DFT results

Q: What does RS-DDH give for C10HgMn2O10 [P-1] (+4.5% biaxial strain in the (010) plane)?
A: The calculated smallest direct gap is 5.006 eV.